Computed values

Q: What does scalar-relativistic ωB97M-V give for an isolated neutral Ca–Tl atom pair (head-on approach along the lowest potential curve found, at the stated c.m. energy) (remark: not checked against measurements; lacks spin-orbit coupling, which matters here)?
A: The distance of closest approach at 1 eV is 2.467 Å, the distance of closest approach at 3 eV is 2.162 Å, the distance of closest approach at 10 eV is 1.810 Å, the distance of closest approach at 30 eV is 1.487 Å and the distance of closest approach at 100 eV is 1.153 Å.

Task: estimate the rev-vdW-DF2 result for the Rh(CH2CHCH)(CO)2* → Rh(CO)2* + CH2CHCH* reaction on silicon-terminated MnP-type RhSi(011) (axes b < a < c) (remark: this method missed its lab check).
Answer: forward activation barrier from the adsorbed reactant 0.04 eV

Q: What does scalar-relativistic r²SCAN give for an isolated neutral Br–Au atom pair (lowest state found, E(AB) − E(A) − E(B)) (remark: not checked against measurements)?
A: The interaction energy ΔE_int at 0.8 Å is 599.6 eV, the interaction energy ΔE_int at 0.9 Å is 367.1 eV, the interaction energy ΔE_int at 1 Å is 225.8 eV, the interaction energy ΔE_int at 1.1 Å is 140.0 eV, the interaction energy ΔE_int at 1.2 Å is 87.45 eV and the interaction energy ΔE_int at 1.3 Å is 54.63 eV.

Task: estimate the r²SCAN on r²SCAN+rVV10 geometries result for a Xe atom (in FXe; bonded to F, and to O of the surface) of reacted XeF2 (split into FHOXe (with OH from the slab, with no bond to the surface) and F (on Si)) on α-cristobalite SiO2(101) with 4.9 single silanols per nm² (coverage 0.61 per nm²) (remark: other products may be lower; less sure, as electrons probably drifted into a level that the hole pulls down).
Answer: Bader charge on core-ionised Xe, counting the hole's positive charge 1.53 e and adsorbate Bader electron gain in the core-hole state (overstates charge transfer) 0.38

Q: What does ωB97M-V//ωB97X-D3(BJ) give for the dissociation of LaBr2(NH2)⁻ into LaBr(NH2)⁻ and Br in the gas phase (remark: not checked against measurements)?
A: The fragmentation energy at 0 K is 4.76 eV.

Q: What does r²SCAN+rVV10//rev-vdW-DF2 give for the sublimation Al3(OMe)3Cl6(s) → Al3(OMe)3Cl6(g) (molecular solid, P21/c, 4 f.u. per primitive cell) (remark: the same calculation in rev-vdW-DF2 missed its lab check on differences between like compounds)?
A: The magnitude of the static lattice energy (vibrations neglected) is 123.9 kJ/mol and the ΔH_subl at T = 298 K is 118.1 kJ/mol.

Q: What does PBEsol give for Cu randomly substituted for Ru in RuAl [Pm-3m, no. 221] (defect-to-lattice-site ratio 6.1:100, corresponding to 12% of the ruthenium positions)?
A: The typical d_NN(Cu–Cu) is 3.81 Å, the typical interatomic distance from copper to the closest ruthenium atom is 2.88 Å, the typical interatomic distance from copper to the closest aluminum atom is 2.59 Å, the typical d_NN(Ru–Ru) is 2.96 Å, the typical interatomic distance from ruthenium to the closest aluminum atom is 2.54 Å and the typical d_NN(Al–Al) is 2.91 Å.

Task: estimate the HSE06 on r²SCAN geometries result for an O atom (bonded to 2 In and 1 Zn; to 2 In and 2 Zn without the defect; 3.07 Å from the defect) at an O vacancy (charge 0; the missing O was bonded to 1 In, 1 Ga and 2 Zn; nearest metals Ga at 1.7 Å, Zn at 1.8 Å, Zn at 2.3 Å, In at 2.4 Å and Zn at 3.2 Å) in InGaZnO4 in the amorphous phase (remark: such values missed their lab check; a learned potential made the glass).
Answer: oxygen-17 quadrupolar coupling C_Q 4.99 MHz

Q: What does rev-vdW-DF2//r²SCAN+rVV10 give for the etch step (*Si)2(*SiF)SiF + H(g) → (*Si)(*SiF)SiHF + *Si• (H• breaking the Si-Si back bond) on Si(100)(2×1)-F, one F atop each dimer atom (1.18 nm² surface cell) (remark: not checked against measurements)?
A: The reaction energy referenced to the separated reactants is -1.23 eV.

Q: What does HSE06 give for wurtzite AlN with Mg on 4.17% of the cation sites and Ge on 4.17% of the cation sites (stress-free, one quasi-random Al44Mg2Ge2N48 cell, single domain) (remark: not checked against measurements)?
A: The C11 is 396 GPa, the C12 is 138 GPa, the C13 is 108 GPa, the C33 is 372 GPa and the C44 is 119 GPa.

Q: What does r2SCAN give for Cu [Fm-3m] (in shear on (110) along [001], other stresses relaxed) (remark: past the first instability in r2SCAN)?
A: The ρv² of the slowest elastic wave under 21% shear strain is -9.5 GPa and the ρv² of the slowest elastic wave under 24.5% shear strain is -16.4 GPa.

Task: estimate the scalar-relativistic r²SCAN result for an isolated neutral Ta–Pt atom pair (head-on approach along the lowest potential curve found, at the stated c.m. energy) (remark: not checked against measurements).
Answer: distance of closest approach at 300 eV 0.992 Å, distance of closest approach at 1000 eV 0.766 Å and distance of closest approach at 3000 eV 0.582 Å

Task: estimate the r2SCAN result for interstitial H in amorphous In-Ga-Zn oxide (In:Ga:Zn = 2:1:2) (charge +1, as a hydroxyl whose O is bonded to Zn at 1.94 Å, In at 2.06 Å, with the next O 1.78 Å from H) (remark: a learned potential made the glass; this method's wavenumbers just missed their lab check).
Answer: harmonic ν(O-H) 3269 cm⁻¹, O-H bond length 0.987 Å and Bader atomic charge of H 0.63 e

Q: What does LC-ωPBE-D3(BJ)/SMD//B3LYP-D4 give for the cleavage of the Si–N bond of the silicon nitride cluster model Si(OH)2F-NHSiH3 by HF in aqueous solution (3 additional explicit H₂O, etchant at 1 mol L⁻¹, associative reaction path) (remark: this method missed its lab check; the change with temperature is unreliable; ωB97M-V's Si-N barriers are far below those from measured etch rates)?
A: The lg(k/s⁻¹) per bond from Eyring theory at 80 °C and c(etchant) = 1 mol/L is 5.1.

Q: What does rev-vdW-DF2 give for CH3CC* dissociation into CH2CC* and H* on the Si-terminated C49-TiSi2(021) surface (a < c < b) (remark: not checked against measurements)?
A: The ΔE_rxn (species adsorbed separately) is 0.23 eV.

Q: What does r²SCAN+rVV10 on rescaled rev-vdW-DF2 geometries give for Sn in place of one Ir atom 0.6 Å below the Si-terminated IrSi(011) surface (axes b < a < c, Sn relaxes off the site) (remark: the same calculation in rev-vdW-DF2 missed its lab check on pure metals; metastable, as the impurity lies lower away from the site; reference state: a whole plane shifted sideways, so it may depend on the slab's size; reference state: metastable, as a structure with a displaced host atom lies lower)?
A: The energy of segregation from the corresponding site 3.5 Å deep to this site (negative if favorable) is -1.72 eV.

Task: estimate the r²SCAN+rVV10//rev-vdW-DF2 result for Ru(cyclo[CCHCHCHCHCH])(chd) adsorbed on Ru(0001) precovered with 7.5 CO per nm² (1.59 nm² cell, chd: 1,3-cyclohexadiene) (remark: the same calculation in rev-vdW-DF2 missed its lab check on clean surfaces).
Answer: formation energy referenced to solid Ru and gas-phase CH4 and H2 12.07 eV and coverage-induced change in adsorption energy from the clean surface (positive if weaker) 0.65 eV

Q: What does PW6B95-D3(BJ)//ωB97X-D3(BJ) give for the reactant complex of the gas-phase abstraction MoOCl3 + SiH3 → MoOCl2 + SiH3Cl (triplet) (remark: not checked against measurements)?
A: The enthalpy at 298 K with respect to the infinitely separated reactants is -16.9 kJ/mol.

Q: What does r²SCAN+rVV10 give for NaCl-type Al0.67Sc0.33N with beryllium substituting for 2.08% of the cations and oxygen for 2.08% of the anions (zero pressure, one Al31Sc16BeN47O SQS) (remark: this method missed its lab check)?
A: The E − E_wz is 107.9 meV per formula unit.

Q: What does HSE06 give for oxygen vacancy near the a-Al2O3/a-SiO2 interface (1.2 Å deep in the a-Al2O3 layer measured from interface 2, bonded to 2 Al) (remark: one site in one model; this method missed its lab check)?
A: The A_iso(27Al) of the atom with the highest spin population, q = +1 is 458.5 MHz.

Q: What does r2SCAN give for P on the Si site (P_Si) in hafnon (HfSiO4) (remark: this charge state isn't settled)?
A: The QTAIM charge of the P atom with the defect in the -3 charge state is 0.98 e.

Q: What does HISS give for normal Si-O bond near the interface of a-ZrO2 on a-SiO2 (1.4 Å into the amorphous SiO2 from interface 1, total charge 0, reaction: Si-O + H2 → Si-H + H-O) (remark: one path at one site in one model; not checked against measurements)?
A: The barrier for the forward reaction is 4.17 eV.

Task: estimate the ωB97M-V//ωB97X-D3(BJ) result for the gas-phase dissociation NiCl2(OMe2)⁺ → NiCl(OMe2)⁺ + Cl (remark: not checked against measurements; a ground state's spin is unsure; spin-contaminated).
Answer: fragmentation energy at 0 K 1.21 eV

Task: estimate the transition-state theory on r²SCAN+rVV10 result for the reaction MoO2Cl2 → MoO2Cl* + Cl* on bare tungsten(110) (1.13 nm² supercell, gas pressure 10 Pa) (remark: this method missed its lab check on sticking probabilities; an upper limit; no saddle was found).
Answer: log10 of the reaction probability per surface collision at 250 °C 0.0